Relaxed structures from a DFT study of the etch step (*N)2(*NH)SiCl + HCl(g) + H2O(g) → (*N)(*NH)SiCl2 + *NH + H2O(g) (HCl breaking the Si-N back bond (to *N), with H2O as the proton's relay) on β-Si3N4(0001) with 6.0 NH2 and 6.0 NH per nm²

They can include metastable forms, forms that only their symmetry keeps from distorting, and reference structures, such as a clean host or a free molecule. Many lattices were held, and may come from another functional. Learned potentials proposed many of the starting structures, and made any amorphous part.

A slab (2 Cl, 46 H, 68 N, 1 O and 45 Si atoms), relaxed in r2SCAN+rVV10 with the first 60 atoms held:
162
Lattice="13.1581 0 0 -6.5791 11.3953 0 0 0 25" pbc="T T F"
H 10.907 0.976 6
H 6.859 1.361 6
H 1.971 1.461 6
H 4.328 4.775 6
H 0.28 5.159 6
H 8.55 5.26 6
H -2.251 8.573 6
H 6.859 8.958 6
H 1.971 9.058 6
H 4.546 1.866 6.36
H -0.657 2.727 6.36
H 9.269 3.005 6.359
H -2.033 5.664 6.36
H 5.922 6.525 6.36
H 2.689 6.803 6.359
H 4.546 9.463 6.36
H -0.657 10.323 6.36
H -3.89 10.602 6.359
N 8.772 0 7.197
Si 10.487 0.212 7.197
Si 7.731 1.379 7.197
Si 1.52 2.207 7.197
N -0.203 2.392 7.197
N 4.609 2.426 7.197
N 8.752 2.779 7.197
N 2.193 3.798 7.197
Si 3.908 4.011 7.197
Si 1.152 5.177 7.197
Si 8.099 6.006 7.197
N -1.97 6.225 7.197
N 6.376 6.191 7.197
N 2.173 6.577 7.197
N -4.386 7.597 7.197
Si -2.672 7.809 7.197
Si 7.731 8.975 7.197
Si 1.52 9.804 7.197
N -0.203 9.989 7.197
N 4.609 10.023 7.197
N -4.406 10.375 7.197
N 4.386 0 8.649
N 10.985 1.02 8.649
N 1.97 1.372 8.649
N 6.783 1.406 8.649
Si 5.059 1.591 8.649
Si -1.152 2.42 8.649
Si 9.251 3.586 8.649
N -2.193 3.799 8.649
N 4.406 4.818 8.649
N 0.203 5.205 8.649
N 8.549 5.171 8.649
Si -1.52 5.389 8.649
Si 5.427 6.218 8.649
Si 2.672 7.384 8.649
N 4.386 7.597 8.649
N -2.173 8.617 8.649
N 1.97 8.969 8.649
N 6.782 9.003 8.649
Si 5.059 9.188 8.649
Si -1.152 10.017 8.649
Si -3.908 11.183 8.649
N 8.771 -0.001 10.125
Si 10.49 0.198 10.102
Si 7.739 1.389 10.101
Si 1.51 2.212 10.094
N -0.217 2.388 10.104
N 4.615 2.414 10.095
N 8.76 2.792 10.094
N 2.193 3.8 10.123
Si 3.914 4.001 10.101
Si 1.159 5.19 10.096
Si 8.084 6.007 10.102
N -1.962 6.21 10.093
N 6.359 6.187 10.094
N 2.179 6.592 10.095
N -4.385 7.597 10.127
Si -2.665 7.797 10.102
Si 7.737 8.984 10.102
Si 1.504 9.805 10.101
N -0.22 9.99 10.095
N 4.618 10.01 10.093
N -4.404 10.393 10.093
N 0.212 5.209 11.547
N 4.387 0.002 11.65
N 10.978 0.999 11.558
N 1.974 1.386 11.556
N 6.796 1.418 11.554
Si 5.078 1.587 11.553
Si -1.177 2.4 11.556
Si 9.242 3.604 11.555
N 4.402 4.804 11.555
N 8.531 5.175 11.554
Si -1.51 5.387 11.556
Si 5.417 6.206 11.559
Si 2.668 7.407 11.553
N 4.385 7.595 11.645
N -2.169 8.6 11.554
N 1.951 8.976 11.555
N 6.793 9.003 11.55
Si 5.078 9.181 11.554
Si -1.164 10.003 11.557
Si -3.909 11.188 11.556
N 10.964 3.796 11.652
N -0.159 2.387 12.942
N 4.571 2.468 12.929
N 8.748 2.727 12.935
N 6.419 6.205 12.941
N -2.016 6.256 12.932
N 2.165 6.538 12.938
N -0.157 10.011 12.937
N 4.571 10.049 12.933
N -4.42 10.316 12.917
Si 10.474 0.215 13.027
Si 7.723 1.363 13.017
Si 1.525 2.241 12.975
Si 3.901 4.036 13.025
Si 1.145 5.179 13.002
Si 8.117 6.004 13.024
Si -2.686 7.83 13.022
Si 7.717 8.956 13.02
Si 1.538 9.804 13.023
N 2.186 3.805 13.147
N 8.766 0.001 13.172
N 8.769 7.594 13.176
H 9.491 2.721 13.632
H -2.417 5.633 13.634
H 2.921 6.492 13.623
H 6.084 6.886 13.626
H 4.183 9.416 13.633
H -0.513 10.667 13.633
H 4.365 1.848 13.706
H -3.743 10.362 13.675
H -0.655 2.64 13.79
N 10.91 1.087 14.446
N 6.732 1.312 14.435
N 4.307 4.921 14.437
N 8.689 5.175 14.425
N -2.24 8.719 14.43
N 6.719 8.875 14.426
N 2.106 8.987 14.429
N 0.28 5.302 14.507
H 6.175 2.129 14.646
H 8.364 4.235 14.597
H 5.273 5.164 14.607
H -0.212 6.188 14.579
H 1.82 8.035 14.601
H -1.262 8.921 14.58
H 6.09 9.65 14.588
H -0.413 4.587 14.72
H 11.857 1.094 14.799
Cl 2.029 1.3 14.793
H 10.272 1.004 15.225
H 7.216 0.993 15.265
H 3.801 4.723 15.29
H 8.708 5.72 15.277
H -2.694 8.428 15.286
H 7.228 8.65 15.271
H 2.122 9.534 15.279
H 1.304 4.695 15.739
H 2.028 3.322 15.957
O 1.678 4.082 16.456
H 0.436 3.555 16.788
Cl -0.903 3.051 16.857

A slab (2 Cl, 46 H, 68 N, 1 O and 45 Si atoms), relaxed in r2SCAN+rVV10 with the first 60 atoms held:
162
Lattice="13.1581 0 0 -6.5791 11.3953 0 0 0 25" pbc="T T F"
H 10.907 0.976 6
H 6.859 1.361 6
H 1.971 1.461 6
H 4.328 4.775 6
H 0.28 5.159 6
H 8.55 5.26 6
H -2.251 8.573 6
H 6.859 8.958 6
H 1.971 9.058 6
H 4.546 1.866 6.36
H -0.657 2.727 6.36
H 9.269 3.005 6.359
H -2.033 5.664 6.36
H 5.922 6.525 6.36
H 2.689 6.803 6.359
H 4.546 9.463 6.36
H -0.657 10.323 6.36
H -3.89 10.602 6.359
N 8.772 0 7.197
Si 10.487 0.212 7.197
Si 7.731 1.379 7.197
Si 1.52 2.207 7.197
N -0.203 2.392 7.197
N 4.609 2.426 7.197
N 8.752 2.779 7.197
N 2.193 3.798 7.197
Si 3.908 4.011 7.197
Si 1.152 5.177 7.197
Si 8.099 6.006 7.197
N -1.97 6.225 7.197
N 6.376 6.191 7.197
N 2.173 6.577 7.197
N -4.386 7.597 7.197
Si -2.672 7.809 7.197
Si 7.731 8.975 7.197
Si 1.52 9.804 7.197
N -0.203 9.989 7.197
N 4.609 10.023 7.197
N -4.406 10.375 7.197
N 4.386 0 8.649
N 10.985 1.02 8.649
N 1.97 1.372 8.649
N 6.783 1.406 8.649
Si 5.059 1.591 8.649
Si -1.152 2.42 8.649
Si 9.251 3.586 8.649
N -2.193 3.799 8.649
N 4.406 4.818 8.649
N 0.203 5.205 8.649
N 8.549 5.171 8.649
Si -1.52 5.389 8.649
Si 5.427 6.218 8.649
Si 2.672 7.384 8.649
N 4.386 7.597 8.649
N -2.173 8.617 8.649
N 1.97 8.969 8.649
N 6.782 9.003 8.649
Si 5.059 9.188 8.649
Si -1.152 10.017 8.649
Si -3.908 11.183 8.649
N 8.771 0.001 10.121
Si 10.491 0.2 10.105
Si 7.741 1.389 10.1
Si 1.502 2.209 10.099
N -0.22 2.386 10.108
N 4.614 2.415 10.094
N 8.76 2.791 10.092
Si 3.916 3.999 10.103
Si 1.157 5.194 10.104
Si 8.086 6.002 10.105
N -1.958 6.209 10.093
N 6.359 6.179 10.093
N 2.183 6.587 10.087
N -4.385 7.594 10.125
Si -2.665 7.795 10.102
Si 7.738 8.982 10.101
Si 1.504 9.809 10.099
N -0.221 9.989 10.093
N 4.618 10.013 10.09
N -4.407 10.396 10.09
N 2.192 3.798 10.175
Si 5.081 1.582 11.546
Si 2.681 7.415 11.533
N -2.176 8.601 11.55
N 1.952 8.975 11.545
N 6.793 9 11.545
N 4.39 0.001 11.646
N 10.98 0.994 11.564
N 1.976 1.388 11.563
N 6.794 1.416 11.551
Si -1.181 2.396 11.567
Si 9.239 3.598 11.559
N 10.962 3.791 11.649
N 4.395 4.81 11.558
N 0.216 5.204 11.556
N 8.527 5.169 11.555
Si -1.516 5.38 11.557
Si 5.421 6.218 11.556
N 4.393 7.603 11.63
Si 5.08 9.19 11.551
Si -1.163 9.996 11.556
Si -3.901 11.179 11.552
N 4.556 2.47 12.913
N 8.743 2.72 12.936
N 6.419 6.206 12.936
N -2.031 6.259 12.916
N 2.193 6.524 12.891
N -0.16 9.995 12.934
N 4.573 10.05 12.928
N -4.407 10.29 12.896
Si 10.472 0.216 13.044
Si 7.724 1.351 13.016
Si 1.492 2.151 13.01
N -0.165 2.394 12.955
Si 3.975 4.058 13.043
Si 1.078 5.269 13.048
Si 8.119 5.995 13.03
Si -2.697 7.828 13.019
Si 7.712 8.949 13.017
Si 1.536 9.791 13.022
N 8.76 7.588 13.175
N 2.181 11.38 13.16
N 2.171 3.805 13.359
H 9.501 2.678 13.621
H -2.369 5.634 13.648
H 6.082 6.883 13.624
H 4.229 9.414 13.647
H -0.522 10.634 13.64
H 4.383 1.86 13.705
H 2.864 6.583 13.653
H -3.74 10.343 13.661
H -0.581 2.789 13.804
N 6.722 1.302 14.427
H 2.167 3.813 14.417
N 8.68 5.179 14.43
N -2.247 8.708 14.431
N 6.719 8.889 14.424
N 2.086 8.961 14.427
N 10.839 1.074 14.464
N 4.361 4.906 14.459
N 0.263 5.42 14.507
H -0.41 6.175 14.538
H 8.434 4.218 14.61
H 5.311 5.193 14.63
H -1.265 8.885 14.591
H 6.126 9.689 14.606
Cl 2.079 1.19 14.74
H 6.214 2.142 14.67
H 1.712 8.052 14.661
H 11.733 1.368 14.839
H -0.078 4.635 15.079
H 7.191 0.936 15.247
H 10.17 1.021 15.218
H 3.796 4.791 15.294
H 8.748 5.721 15.279
H -2.707 8.411 15.281
H 7.228 8.635 15.263
H 2.189 9.532 15.255
Cl -0.602 3.029 16.314
O 2.291 3.937 16.287
H 1.317 3.781 16.428
H 2.674 3.116 16.615

A slab (2 Cl, 46 H, 68 N, 1 O and 45 Si atoms), relaxed in r2SCAN+rVV10 with the first 60 atoms held:
162
Lattice="13.1581 0 0 -6.5791 11.3953 0 0 0 25" pbc="T T F"
H 10.907 0.976 6
H 6.859 1.361 6
H 1.971 1.461 6
H 4.328 4.775 6
H 0.28 5.159 6
H 8.55 5.26 6
H -2.251 8.573 6
H 6.859 8.958 6
H 1.971 9.058 6
H 4.546 1.866 6.36
H -0.657 2.727 6.36
H 9.269 3.005 6.359
H -2.033 5.664 6.36
H 5.922 6.525 6.36
H 2.689 6.803 6.359
H 4.546 9.463 6.36
H -0.657 10.323 6.36
H -3.89 10.602 6.359
N 8.772 0 7.197
Si 10.487 0.212 7.197
Si 7.731 1.379 7.197
Si 1.52 2.207 7.197
N -0.203 2.392 7.197
N 4.609 2.426 7.197
N 8.752 2.779 7.197
N 2.193 3.798 7.197
Si 3.908 4.011 7.197
Si 1.152 5.177 7.197
Si 8.099 6.006 7.197
N -1.97 6.225 7.197
N 6.376 6.191 7.197
N 2.173 6.577 7.197
N -4.386 7.597 7.197
Si -2.672 7.809 7.197
Si 7.731 8.975 7.197
Si 1.52 9.804 7.197
N -0.203 9.989 7.197
N 4.609 10.023 7.197
N -4.406 10.375 7.197
N 4.386 0 8.649
N 10.985 1.02 8.649
N 1.97 1.372 8.649
N 6.783 1.406 8.649
Si 5.059 1.591 8.649
Si -1.152 2.42 8.649
Si 9.251 3.586 8.649
N -2.193 3.799 8.649
N 4.406 4.818 8.649
N 0.203 5.205 8.649
N 8.549 5.171 8.649
Si -1.52 5.389 8.649
Si 5.427 6.218 8.649
Si 2.672 7.384 8.649
N 4.386 7.597 8.649
N -2.173 8.617 8.649
N 1.97 8.969 8.649
N 6.782 9.003 8.649
Si 5.059 9.188 8.649
Si -1.152 10.017 8.649
Si -3.908 11.183 8.649
Si 10.49 0.2 10.103
Si 7.742 1.383 10.097
Si 1.509 2.211 10.093
N -0.214 2.395 10.103
N 4.617 2.415 10.094
N 8.756 2.791 10.091
Si 3.918 3.999 10.098
Si 1.163 5.194 10.096
Si 8.085 6.01 10.099
N -1.957 6.213 10.092
N 6.356 6.184 10.096
N 2.183 6.592 10.106
N -4.387 7.597 10.113
Si -2.669 7.798 10.099
Si 7.732 8.982 10.106
Si 1.508 9.807 10.105
N -0.217 9.989 10.088
N 4.623 10.012 10.103
N -4.412 10.396 10.092
N 2.195 11.394 10.105
N 2.195 3.8 10.163
N 6.8 1.41 11.546
Si 5.089 1.57 11.539
Si 9.236 3.606 11.546
N 0.213 5.178 11.544
N 8.542 5.183 11.545
N -2.178 8.603 11.543
Si -1.165 9.997 11.544
N 10.964 1.018 11.553
N 2.002 1.396 11.551
Si -1.18 2.408 11.553
N 10.955 3.8 11.638
N 4.39 4.813 11.55
Si -1.518 5.383 11.552
Si 5.418 6.22 11.561
Si 2.666 7.426 11.565
N 1.955 8.989 11.56
N 6.797 8.991 11.555
Si 5.083 9.193 11.575
Si -3.902 11.178 11.551
N -2.192 11.391 11.633
N 4.384 7.603 11.66
N 4.591 2.456 12.912
N 8.717 2.744 12.928
N 6.425 6.185 12.934
N -1.988 6.267 12.929
N 2.136 6.546 12.941
N -0.17 10 12.913
N 4.609 10.083 12.949
N -4.437 10.329 12.917
Si 10.467 0.227 13.027
Si 7.72 1.355 13.02
Si 1.471 2.139 12.986
N -0.179 2.391 12.95
Si 3.999 4.032 13.028
Si 1.075 5.242 13.022
Si 8.124 6.012 13.011
Si -2.676 7.836 13.019
Si 7.716 8.953 13.036
Si 1.519 9.813 13.048
N 8.768 0.006 13.113
N -4.374 7.593 13.147
N 2.186 3.796 13.27
H 4.463 1.871 13.73
H 9.34 2.921 13.706
H -2.342 5.646 13.655
H 6.075 6.822 13.653
H -3.781 10.402 13.691
H -0.563 10.569 13.658
H -0.759 2.064 13.753
H 2.631 6.79 13.797
H 4.457 9.514 13.782
H 2.19 3.81 14.303
N 11.034 1.069 14.445
N 8.673 5.188 14.435
N -2.24 8.714 14.431
N 6.772 1.292 14.457
N 4.423 4.658 14.541
N 0.294 5.208 14.54
N 6.784 8.806 14.454
N 1.879 9.098 14.531
H -1.267 8.874 14.649
H 8.216 4.317 14.671
H 5.422 4.786 14.652
H -0.285 6.012 14.744
Cl 1.974 1.308 14.807
H 6.252 2.092 14.787
H -0.224 4.367 14.767
H 1.62 8.166 14.806
H 6.125 9.471 14.846
H 10.283 1.467 14.999
H 3.967 5.458 14.987
H 11.468 0.39 15.079
H 2.604 9.467 15.147
H 7.195 0.785 15.224
H 7.239 8.327 15.219
H 8.715 5.786 15.252
H -2.784 8.526 15.262
O 3.377 6.951 15.94
H 3.798 7.837 16.097
Cl 4.437 9.796 16.406
H 3.02 6.7 16.798

A slab (2 Cl, 46 H, 68 N, 1 O and 45 Si atoms), relaxed in r2SCAN+rVV10 with the first 60 atoms held:
162
Lattice="13.1581 0 0 -6.5791 11.3953 0 0 0 25" pbc="T T F"
H 10.907 0.976 6
H 6.859 1.361 6
H 1.971 1.461 6
H 4.328 4.775 6
H 0.28 5.159 6
H 8.55 5.26 6
H -2.251 8.573 6
H 6.859 8.958 6
H 1.971 9.058 6
H 4.546 1.866 6.36
H -0.657 2.727 6.36
H 9.269 3.005 6.359
H -2.033 5.664 6.36
H 5.922 6.525 6.36
H 2.689 6.803 6.359
H 4.546 9.463 6.36
H -0.657 10.323 6.36
H -3.89 10.602 6.359
N 8.772 0 7.197
Si 10.487 0.212 7.197
Si 7.731 1.379 7.197
Si 1.52 2.207 7.197
N -0.203 2.392 7.197
N 4.609 2.426 7.197
N 8.752 2.779 7.197
N 2.193 3.798 7.197
Si 3.908 4.011 7.197
Si 1.152 5.177 7.197
Si 8.099 6.006 7.197
N -1.97 6.225 7.197
N 6.376 6.191 7.197
N 2.173 6.577 7.197
N -4.386 7.597 7.197
Si -2.672 7.809 7.197
Si 7.731 8.975 7.197
Si 1.52 9.804 7.197
N -0.203 9.989 7.197
N 4.609 10.023 7.197
N -4.406 10.375 7.197
N 4.386 0 8.649
N 10.985 1.02 8.649
N 1.97 1.372 8.649
N 6.783 1.406 8.649
Si 5.059 1.591 8.649
Si -1.152 2.42 8.649
Si 9.251 3.586 8.649
N -2.193 3.799 8.649
N 4.406 4.818 8.649
N 0.203 5.205 8.649
N 8.549 5.171 8.649
Si -1.52 5.389 8.649
Si 5.427 6.218 8.649
Si 2.672 7.384 8.649
N 4.386 7.597 8.649
N -2.173 8.617 8.649
N 1.97 8.969 8.649
N 6.782 9.003 8.649
Si 5.059 9.188 8.649
Si -1.152 10.017 8.649
Si -3.908 11.183 8.649
N 8.759 0.011 10.087
Si 10.468 0.206 10.092
Si 7.742 1.403 10.1
Si 1.514 2.233 10.101
N -0.215 2.379 10.113
N 4.606 2.411 10.093
N 8.765 2.812 10.11
N 2.196 3.807 10.143
Si 3.916 4.008 10.116
Si 1.157 5.198 10.117
Si 8.081 5.994 10.101
N -1.949 6.208 10.108
N 6.356 6.188 10.099
N 2.174 6.602 10.104
N 8.766 7.58 10.115
Si -2.672 7.788 10.093
Si 7.725 8.949 10.093
Si 1.517 9.815 10.098
N -0.209 9.979 10.079
N 4.606 10.021 10.091
N -4.367 10.321 10.061
Si -3.814 11.157 11.43
N 10.907 1.025 11.539
N 2.001 1.299 11.475
N 6.799 1.429 11.545
Si 5.09 1.597 11.549
N -2.212 8.646 11.526
N 6.777 9.049 11.539
Si -1.129 9.988 11.536
Si -1.168 2.358 11.567
Si 9.262 3.617 11.58
N 4.393 4.808 11.571
N 0.231 5.187 11.577
N 8.571 5.208 11.562
Si -1.482 5.392 11.585
Si 5.399 6.214 11.561
Si 2.648 7.434 11.568
N 1.972 9.017 11.552
Si 5.046 9.203 11.561
N -2.152 11.379 11.63
N -2.157 3.787 11.72
N 4.375 7.611 11.652
N -0.155 2.014 12.948
N 4.569 2.444 12.912
N -2.024 6.316 12.929
N 6.446 6.26 12.905
N 2.09 6.622 12.949
N -0.168 9.969 12.921
N 4.615 10.11 12.946
N -4.65 10.65 12.942
Si 10.428 0.239 13.022
Si 1.284 1.17 12.996
Si 7.702 1.373 13.026
N 8.709 2.764 12.958
Si 8.137 6.106 12.989
Si -2.679 7.893 13.01
Si 7.633 9.032 13.033
N 8.737 0.015 13.103
Si 3.952 4.026 13.079
Si 1.143 5.214 13.076
N -4.391 7.733 13.109
Si 1.525 9.809 13.051
N 2.245 3.917 13.298
H -0.552 10.576 13.643
H 4.411 1.846 13.714
H 9.373 2.87 13.718
H -2.394 5.701 13.654
H 6.033 6.779 13.677
H -3.961 10.596 13.706
H -0.762 1.971 13.786
H 2.679 6.777 13.767
H 4.443 9.534 13.771
H 2.091 3.512 14.217
N 6.735 1.292 14.445
N 8.697 5.32 14.425
N -2.314 8.838 14.4
N 10.92 1.079 14.474
N 4.598 4.617 14.538
N 0.225 5.215 14.516
N 6.806 8.942 14.494
N 1.906 9.121 14.542
H 8.301 4.41 14.622
H 5.604 4.718 14.573
H -0.525 5.881 14.613
H -1.35 8.994 14.66
H 6.187 2.084 14.752
H 1.704 8.166 14.79
H 6.082 9.522 14.914
Cl 1.958 1.314 14.96
H 10.119 1.355 15.033
H -0.005 4.341 14.967
H 4.17 5.392 15.042
H 11.409 0.42 15.092
H 7.145 0.797 15.226
H 7.238 8.383 15.216
H -2.88 8.632 15.214
H 2.623 9.51 15.153
H 8.688 5.89 15.261
O 3.491 6.958 15.924
H 3.88 7.848 16.115
Cl 4.499 9.836 16.43
H 3.028 6.719 16.733

A slab (2 Cl, 46 H, 68 N, 1 O and 45 Si atoms), relaxed in r2SCAN+rVV10 with the first 60 atoms held:
162
Lattice="13.1581 0 0 -6.5791 11.3953 0 0 0 25" pbc="T T F"
H 10.907 0.976 6
H 6.859 1.361 6
H 1.971 1.461 6
H 4.328 4.775 6
H 0.28 5.159 6
H 8.55 5.26 6
H -2.251 8.573 6
H 6.859 8.958 6
H 1.971 9.058 6
H 4.546 1.866 6.36
H -0.657 2.727 6.36
H 9.269 3.005 6.359
H -2.033 5.664 6.36
H 5.922 6.525 6.36
H 2.689 6.803 6.359
H 4.546 9.463 6.36
H -0.657 10.323 6.36
H -3.89 10.602 6.359
N 8.772 0 7.197
Si 10.487 0.212 7.197
Si 7.731 1.379 7.197
Si 1.52 2.207 7.197
N -0.203 2.392 7.197
N 4.609 2.426 7.197
N 8.752 2.779 7.197
N 2.193 3.798 7.197
Si 3.908 4.011 7.197
Si 1.152 5.177 7.197
Si 8.099 6.006 7.197
N -1.97 6.225 7.197
N 6.376 6.191 7.197
N 2.173 6.577 7.197
N -4.386 7.597 7.197
Si -2.672 7.809 7.197
Si 7.731 8.975 7.197
Si 1.52 9.804 7.197
N -0.203 9.989 7.197
N 4.609 10.023 7.197
N -4.406 10.375 7.197
N 4.386 0 8.649
N 10.985 1.02 8.649
N 1.97 1.372 8.649
N 6.783 1.406 8.649
Si 5.059 1.591 8.649
Si -1.152 2.42 8.649
Si 9.251 3.586 8.649
N -2.193 3.799 8.649
N 4.406 4.818 8.649
N 0.203 5.205 8.649
N 8.549 5.171 8.649
Si -1.52 5.389 8.649
Si 5.427 6.218 8.649
Si 2.672 7.384 8.649
N 4.386 7.597 8.649
N -2.173 8.617 8.649
N 1.97 8.969 8.649
N 6.782 9.003 8.649
Si 5.059 9.188 8.649
Si -1.152 10.017 8.649
Si -3.908 11.183 8.649
N 8.759 0.011 10.085
Si 10.468 0.206 10.092
Si 7.741 1.401 10.101
Si 1.516 2.232 10.102
N -0.213 2.382 10.112
N 4.607 2.409 10.096
N 8.761 2.812 10.109
N 2.198 3.807 10.144
Si 3.918 4.007 10.116
Si 1.158 5.195 10.111
Si 8.081 5.996 10.1
N -1.951 6.21 10.106
N 6.356 6.188 10.098
N 2.173 6.599 10.101
N 8.767 7.581 10.116
Si -2.672 7.792 10.093
Si 7.724 8.95 10.095
Si 1.517 9.815 10.098
N -0.209 9.98 10.082
N 4.606 10.021 10.091
N -4.364 10.32 10.063
Si -3.81 11.154 11.433
N 10.906 1.03 11.534
N 2.006 1.298 11.476
N 6.799 1.42 11.546
N -2.208 8.646 11.529
N 1.973 9.013 11.547
N 6.776 9.046 11.539
Si -1.12 9.988 11.546
Si 5.092 1.599 11.556
Si -1.166 2.358 11.566
Si 9.257 3.615 11.578
N 4.397 4.811 11.571
N 0.222 5.181 11.568
N 8.572 5.21 11.561
Si -1.492 5.39 11.58
Si 5.4 6.219 11.561
Si 2.649 7.434 11.56
Si 5.045 9.209 11.565
N -2.148 11.378 11.644
N -2.16 3.786 11.721
N 4.375 7.613 11.653
N -0.154 2.016 12.949
N 4.586 2.459 12.921
N -2.027 6.31 12.932
N 6.443 6.259 12.91
N 2.085 6.61 12.932
N -0.156 9.958 12.932
N 4.626 10.124 12.946
N -4.654 10.649 12.943
Si 10.431 0.249 13.022
Si 1.278 1.162 12.992
Si 7.705 1.365 13.028
N 8.698 2.764 12.953
Si 1.147 5.201 13.046
Si 8.135 6.107 12.987
Si -2.68 7.893 13.009
Si 7.628 9.032 13.037
N 8.742 0.009 13.098
Si 3.954 4.038 13.079
N -4.392 7.732 13.108
Si 1.543 9.797 13.059
N 2.244 3.912 13.284
H -2.438 5.694 13.636
H 4.434 1.864 13.727
H 9.336 2.905 13.728
H 2.686 6.752 13.74
H 6.047 6.829 13.656
H -3.968 10.598 13.709
H -0.533 10.573 13.651
H -0.792 1.908 13.771
H 4.475 9.565 13.788
H 2.068 3.464 14.178
N 8.698 5.321 14.424
N -2.314 8.832 14.402
N 10.942 1.104 14.454
N 6.751 1.277 14.456
N 4.533 4.692 14.535
N 0.219 5.211 14.513
H -0.549 5.873 14.507
N 6.799 8.925 14.495
N 1.971 9.095 14.528
H 8.27 4.428 14.637
H 5.507 4.926 14.644
H -1.349 8.996 14.655
H 6.216 2.074 14.771
H -0.135 4.308 14.814
H 1.781 8.142 14.793
H 6.071 9.497 14.937
Cl 1.967 1.316 14.952
H 10.162 1.495 14.973
H 11.319 0.404 15.118
H 3.932 5.248 15.135
H 2.691 9.496 15.135
H 7.188 0.793 15.23
H 7.248 8.368 15.208
H -2.869 8.609 15.218
H 8.699 5.905 15.252
H 1.547 5.9 15.719
O 2.423 6.3 15.913
Cl 4.512 9.981 16.355
H 2.389 6.711 16.782

A slab (2 Cl, 46 H, 68 N, 1 O and 45 Si atoms), relaxed in r2SCAN+rVV10 with the first 60 atoms held:
162
Lattice="13.1581 0 0 -6.5791 11.3953 0 0 0 25" pbc="T T F"
H 10.907 0.976 6
H 6.859 1.361 6
H 1.971 1.461 6
H 4.328 4.775 6
H 0.28 5.159 6
H 8.55 5.26 6
H -2.251 8.573 6
H 6.859 8.958 6
H 1.971 9.058 6
H 4.546 1.866 6.36
H -0.657 2.727 6.36
H 9.269 3.005 6.359
H -2.033 5.664 6.36
H 5.922 6.525 6.36
H 2.689 6.803 6.359
H 4.546 9.463 6.36
H -0.657 10.323 6.36
H -3.89 10.602 6.359
N 8.772 0 7.197
Si 10.487 0.212 7.197
Si 7.731 1.379 7.197
Si 1.52 2.207 7.197
N -0.203 2.392 7.197
N 4.609 2.426 7.197
N 8.752 2.779 7.197
N 2.193 3.798 7.197
Si 3.908 4.011 7.197
Si 1.152 5.177 7.197
Si 8.099 6.006 7.197
N -1.97 6.225 7.197
N 6.376 6.191 7.197
N 2.173 6.577 7.197
N -4.386 7.597 7.197
Si -2.672 7.809 7.197
Si 7.731 8.975 7.197
Si 1.52 9.804 7.197
N -0.203 9.989 7.197
N 4.609 10.023 7.197
N -4.406 10.375 7.197
N 4.386 0 8.649
N 10.985 1.02 8.649
N 1.97 1.372 8.649
N 6.783 1.406 8.649
Si 5.059 1.591 8.649
Si -1.152 2.42 8.649
Si 9.251 3.586 8.649
N -2.193 3.799 8.649
N 4.406 4.818 8.649
N 0.203 5.205 8.649
N 8.549 5.171 8.649
Si -1.52 5.389 8.649
Si 5.427 6.218 8.649
Si 2.672 7.384 8.649
N 4.386 7.597 8.649
N -2.173 8.617 8.649
N 1.97 8.969 8.649
N 6.782 9.003 8.649
Si 5.059 9.188 8.649
Si -1.152 10.017 8.649
Si -3.908 11.183 8.649
N 8.769 0.01 10.087
Si 10.478 0.212 10.092
Si 7.745 1.395 10.09
N -0.221 2.381 10.12
N 4.596 2.415 10.084
N 8.767 2.803 10.101
Si 3.902 4.012 10.11
Si 1.158 5.179 10.11
Si 8.087 5.998 10.095
N -1.958 6.208 10.104
N 6.366 6.203 10.085
N 2.176 6.59 10.097
N 8.77 7.584 10.12
Si -2.67 7.794 10.095
Si 7.731 8.957 10.088
Si 1.511 9.821 10.09
N -0.216 9.988 10.089
N 4.611 10.026 10.084
N -4.355 10.321 10.072
Si 1.504 2.191 10.157
N 2.188 3.782 10.153
N 10.931 1.027 11.541
N 6.789 1.396 11.518
Si 5.087 1.619 11.539
N 4.382 4.86 11.534
N 8.578 5.194 11.545
Si 5.408 6.237 11.537
Si 2.654 7.432 11.547
N -2.207 8.645 11.536
N 1.965 9.008 11.535
N 6.773 9.041 11.528
Si -3.848 11.156 11.476
N 1.89 1.239 11.575
Si -1.141 2.365 11.593
Si 9.262 3.601 11.57
N 0.218 5.206 11.565
Si -1.496 5.387 11.576
Si 5.046 9.221 11.555
Si -1.141 10.006 11.551
N 4.407 0.005 11.665
N -2.157 3.78 11.726
N 4.377 7.629 11.651
N 4.697 2.564 12.876
N 8.687 2.759 12.94
N 6.449 6.242 12.883
N -2.025 6.296 12.936
N 2.074 6.661 12.945
N -0.172 9.953 12.947
N 4.587 10.124 12.94
Si 10.399 0.26 13.006
Si 7.68 1.374 12.997
N -0.122 2.084 13
Si 1.151 5.231 13.033
Si 8.135 6.063 12.978
Si -2.68 7.876 13.008
Si 7.622 8.96 13.016
Si 1.529 9.794 13.019
N -4.645 10.553 12.996
N 8.707 0.005 13.088
Si 3.981 4.099 13.051
N -4.389 7.686 13.114
Si 1.215 1.013 13.2
N 2.282 3.998 13.246
H 9.429 2.725 13.641
H -2.475 5.679 13.618
H 6.072 6.842 13.617
H -0.525 10.619 13.635
H 4.489 1.967 13.666
H 2.751 6.722 13.701
H 4.248 9.49 13.663
H -3.938 10.486 13.744
H -0.709 2.192 13.824
H 2.042 3.344 13.976
N 10.656 1.218 14.432
N 6.714 1.278 14.425
N 8.705 5.273 14.406
N 6.642 8.733 14.401
N -2.32 8.814 14.405
N 4.531 4.791 14.508
N 0.22 5.228 14.504
H -0.594 5.832 14.471
N 2.134 9.091 14.461
H 8.383 4.325 14.551
H 5.493 5.051 14.65
H -1.353 9.01 14.622
Cl 2.696 1.419 14.712
H 6.178 2.079 14.728
H 6.114 9.542 14.707
H -0.068 4.311 14.828
H 1.907 8.182 14.839
H 11.491 0.995 14.974
H 9.858 1.145 15.052
H 3.887 5.278 15.121
H 7.142 0.808 15.211
H 7.195 8.414 15.19
H -2.834 8.551 15.236
H 2.35 9.744 15.202
Cl 0.161 0.211 15.3
H 8.64 5.814 15.258
H 1.457 5.907 15.614
O 2.242 6.374 16.011
H 2.194 6.217 16.958
